Computed values

Task: estimate the rev-vdW-DF2//r2SCAN+rVV10 result for H2 on amorphous HfO2 bearing 6.7 nm⁻² F (molecular adsorption, coverage 0.84 nm⁻²) (remark: not checked against measurements; one small patch, and a learned potential made the glass; the surface is metastable, as it has a lower form).
Answer: energy of adsorption, negative when adsorption is favorable -0.14 eV

Q: What does rev-vdW-DF2 give for CO adsorption on NiSi(111) terminated by both Ni and Si, bearing 8.6 preadsorbed CO per nm² (simulation cell of 1.16 nm² in the surface plane) (remark: this method missed its lab check on clean surfaces; the layer rearranges into a higher form than its reference, and a lower one may exist)?
A: The Ead (negative = bound) is -0.47 eV and the change in adsorption energy relative to the clean surface (positive = weaker binding) is 0.55 eV.

Q: What does RPBE//rev-vdW-DF2 give for H2O adsorbed on Ru(0001) precovered with 1.3 dmpd per nm² (1.59 nm² cell, dmpd: 2,4-dimethylpentadienyl) (remark: the same calculation in rev-vdW-DF2 missed its lab check on clean surfaces)?
A: The Ead (negative = bound) is -0.08 eV.

Task: estimate the rev-vdW-DF2 result for CH3 on Cl-precovered Mo(110) (5.3 Cl/nm²) (simulation cell of 1.12 nm² in the surface plane) (remark: this method missed its lab check on clean surfaces; the layer rearranges into a higher form than its reference, and a lower one may exist).
Answer: Ead (negative = bound) -2.08 eV and change in adsorption energy relative to the clean surface (positive = weaker binding) 0.61 eV

Task: estimate the HSE06-D3//r2SCAN+rVV10 result for InMe3 adsorbed on β-Si3N4(0001) with 6.0 Si-H and 6.0 NH per nm² (molecular adsorption, coverage 0.67 nm⁻²) (remark: not checked against measurements).
Answer: energy of adsorption, negative when adsorption is favorable -0.93 eV

Q: What does optB88-vdW//rev-vdW-DF2 give for CH3CH2NHCH3 adsorbed on Co/Si-terminated CoSi2(110) (remark: the same calculation in rev-vdW-DF2 missed its lab check)?
A: The Ead (negative = bound) is -1.31 eV and the formation energy E_f with respect to gaseous CH4, NH3 and H2 is 1.12 eV.

Q: What does RPBE//rev-vdW-DF2 give for CH3OH on F-precovered Ir(211) (12.8 F/nm²) (simulation cell of 1.09 nm² in the surface plane) (remark: the same calculation in rev-vdW-DF2 missed its lab check on clean surfaces)?
A: The Ead (negative = bound) is -1.02 eV and the change in adsorption energy relative to the clean surface (positive = weaker binding) is -0.75 eV.

Task: estimate the optB88-vdW//rev-vdW-DF2 result for CuCl adsorbed on the Al-terminated (001) face of θ-CuAl2 after hydrogen preadsorption to 19.2 atoms per nm² (simulation cell of 1.46 nm² in the surface plane) (remark: the same calculation in rev-vdW-DF2 missed its lab check on clean surfaces).
Answer: Ead (negative = bound) -3.60 eV